Simulation summary

r2SCAN+rVV10 run on bare anatase TiO2(101), etch step CH3Cl(g) → CH3 (on 1 O) + Cl (on 1 Ti) (CH3Cl breaking its C-Cl bond), 1.16 nm² cell finished: interatomic Cl-C distance in the activated complex (bond cleaved by the reaction) = 2.35 Å, lower bound on the imaginary-mode wavenumber of the transition state = 565 cm^-1
HSE06 on r2SCAN geometries run on InGaZnO₄ (amorphous), Zn atom (bonded to 4 O; 3.83 Å from the defect) at an O vacancy holding two H (charge +2; as one H on metal and a hydroxyl; the missing O was bonded to 1 In, 1 Ga and 1 Zn; nearest metals Zn at 1.9 Å, Ga at 2.0 Å, In at 2.5 Å, Ga at 2.7 Å and Ga at 3.1 Å) (remark: such values missed their lab check; a learned potential made the glass) finished: electric quadrupole interaction constant C_Q(⁶⁷Zn) = 21.1 MHz
transition-state theory on HSE06-D3(BJ)//r2SCAN+rVV10 run on non-crystalline SiO₂ with 4.1 surface OH groups per square nanometer, reaction Mo(cht)(CO)3 → Mo(cht)(CO)2* + CO (Mo(cht)(CO)3 = tricarbonyl(cycloheptatriene)molybdenum) at a full inhibitor layer of acetic acid (bound by AcOH + OH* → C2H3O2* + H2O; 3.4 per nm²), less one molecule per cell,, 1.45 nm² cell, gas at 10 Pa (remark: not checked against measurements; from a constrained structure, not a true saddle; one patch of a glass that a learned potential made; the slab has a lower form; with estimated vibrations) finished: log10(k/s⁻¹) from the adsorbed state at 250 °C = -9.5
r2SCAN+rVV10 run on H-covered Si(001)-2×1, with one Sn atom in the nearest like top site that isn't bonded to the site, reaction H* + H* → H2(g) (recombinative desorption) at neighbouring atoms of two dimers in one row (Si-H and Si-H), 2.36 nm² cell finished: R(H-H) in the transition-state geometry, new bond = 0.80 Å, TS bond length of the shorter of the two Si–H bonds that are cleaved = 2.28 Å, TS bond length of the longer of the two Si–H bonds that are cleaved = 2.29 Å, lower bound on ν‡ (imaginary mode, absolute value) = 322 cm^-1
scalar-relativistic r2SCAN run on isolated Li⁰–Re⁰ atom pair, lowest electronic state found, the interaction energy over the bare nuclei's repulsion (remark: not checked against measurements; lacks spin-orbit coupling, which matters here) finished: screening function χ at an internuclear separation of 1.3 Å = 0.00328, screening function χ at an internuclear separation of 1.4 Å = 0.00251, screening function χ at an internuclear separation of 1.5 Å = 0.00198, screening function χ at an internuclear separation of 1.6 Å = 0.00142, screening function χ at an internuclear separation of 1.8 Å = 0.000521, screening function χ at an internuclear separation of 2 Å = -7.3e-05
HISS run on N dopant at the O site of amorphous In-Zn-O with cation ratio In:Zn = 1:3, at an O site originally bonded to Zn at 1.95 Å, Zn at 1.99 Å, Zn at 2.04 Å, In at 2.08 Å (remark: a learned potential made the glass; not checked against measurements, and a related check on crystals missed; a single hole may be bound too weakly; one site in one model; may include the glass's own relaxation) finished: correlation energy U = -0.41 eV
ωB97X-D3(BJ) run on initial complex formed between MoO₂Br₂ and H₂O₂ in the gas phase before protolytic cleavage to MoO₂(OOH)Br and HBr, singlet finished: interatomic distance R(Mo-Br) for the bond cleaved during the reaction = 2.42 Å, MBO(Mo–Br) for the bond broken during the reaction = 0.98, interatomic distance R(H-O) for the bond cleaved during the reaction = 0.97 Å, MBO(H–O) for the bond broken during the reaction = 0.95, molybdenum–oxygen distance for the bond that the reaction forms = 2.55 Å, Mayer bond order of the new Mo–O bond made by the reaction = 0.24
ωB97M-V//ωB97X-D3(BJ) run on gas-phase dissociative electron attachment e⁻ + tBuF → CH3CF(CH2)CH3⁻ (as loosely held pieces) + H, parent molecule: tert-butyl fluoride (remark: not checked against measurements) finished: thermochemical reaction threshold ΔE(0 K) = 2.53 eV